L12 Pd3Sn(221) surface (space group Pm-3m, no. 221) by r2SCAN meta-GGA → workfunction 4.53 eV
Li2Si2O5 (space group Pbcm) by r2SCAN meta-GGA → calculated electronic band gap 5.93 eV
Bi12Cu6O14Se6Y(001) surface (space group P4mm, no. 99) by RPBE → RPBE-calculated oxygen adsorption energy ΔE_O* 0.72 eV, ΔE_CO* (RPBE) -0.58 eV, difference in adsorption energy (O minus CO) calculated with the RPBE functional 1.30 eV
In3SbTe4 (space group R-3m, no. 166) by r2SCAN+rVV10 → bulk modulus K 45 GPa
Bi2La2Mg3NiO24Sb2Sr4Ta2 (space group P-1, no. 2) by r2SCANh (remark: the magnetic order is undecided) → net magnetization 0.05 μB/atom
Ti2Al2C (space group P-3m1) by r2SCAN+rVV10 → mass density 3.80 g/cm³, decomposition energy ΔE_d (compound minus competing phases) 109 meV per atom, cohesive energy (E_coh) 5.61 eV per atom, density of states at the Fermi level 0.40 per eV per atom
ordered Cs2Li2CuGaSe2.5S1.5 (space group C2, no. 5) by HSEsol → ΔH_f -1.18 eV per atom
rutile SnO2 (space group P42/mnm) by G0W0@r2SCAN (with r2SCAN's spin-orbit coupling added) → calculated min. direct gap (G0W0, incl. SOC) 3.41 eV, calculated energy difference between the lowest direct and fundamental quasiparticle gaps (G₀W₀ including spin–orbit coupling) 0.00 eV
Mg4O10Ti3 (space group C2, no. 5) by HSE06 hybrid DFT → calculated direct band gap 4.88 eV, mass density 3.58 g/cm³, decomposition energy ΔE_d (compound minus competing phases) 31 meV per atom
AuN4ScW2 (space group P63/mmc, no. 194) by r2SCAN meta-GGA → calculated electronic band gap 0.00 eV
AlO4V (space group P3121, no. 152) by r2SCANh → calculated electronic band gap 4.96 eV
BaGe (space group I41/amd, no. 141) by r2SCAN+rVV10 → mass density 5.30 g/cm³, decomposition energy ΔE_d (compound minus competing phases) 54 meV per atom, cohesive energy (E_coh) 3.83 eV per atom, density of states at the Fermi level 0.21 per eV per atom
KNbSe2 (space group Cm, no. 8) by r2SCAN+rVV10 → bulk modulus K 56 GPa
C3Pd2V4 (space group P-3m1, no. 164) by r2SCAN meta-GGA → calculated electronic band gap 0.00 eV
MnRuGa2 (space group I4/mmm) by r2SCAN meta-GGA → volume 13.9 Å³ per atom
Al3F5H4 (space group C2/c, no. 15) by HSE06 hybrid DFT → calculated direct band gap 3.81 eV, mass density 2.38 g/cm³, decomposition energy ΔE_d (compound minus competing phases) 44 meV per atom
FeNb4Os3Sb4 (space group P-43m, no. 215) by r2SCAN meta-GGA → ΔH_f -0.34 eV per atom
Cu16Ge6NiZn (space group Pm, no. 6) by HSE06 hybrid DFT → ΔH_f -0.04 eV per atom
NiAlO2 (space group R-3m) by DFT-LDA → shear modulus μ 110 GPa, Young's modulus (Y) 281 GPa
layered α-AlLiO2 by a learned potential, harmonic, on a structure that the potential relaxed and DFT didn't → lowest zone-center optical phonon frequency (MLIP, imaginary shown as negative) 264 1/cm, highest zone-centre mode wavenumber from an ML force field neglecting LO/TO splitting 742 1/cm, lowest phonon frequency at cell-doubling wavevectors from a machine-learning potential (negative if imaginary) 113 1/cm, largest imaginary phonon frequency from a machine-learning potential (given as negative, 0 if none) 0 1/cm, upper limit of the phonon spectrum predicted by an ML potential 889 1/cm, mean phonon frequency ⟨ω⟩ (MLIP) 468 1/cm
ordered BeGe0.5Si0.5P2 (space group I-4, no. 82) by r2SCAN+rVV10 → ΔH_f -0.40 eV per atom
CuGaGeTi (space group Pmmm, no. 47) by r2SCAN meta-GGA → mass density 7.33 g/cm³, decomposition energy ΔE_d (compound minus competing phases) 74 meV per atom, cohesive energy (E_coh) 4.14 eV per atom, density of states at the Fermi level 0.35 per eV per atom
BaPt2Sn (space group P63/mmc, no. 194) by r2SCAN meta-GGA → shear modulus μ 27 GPa, Young's modulus (Y) 71 GPa
NiO6Sr4 (space group R-3c, no. 167) by r2SCAN meta-GGA → net magnetization 0.00 μB/atom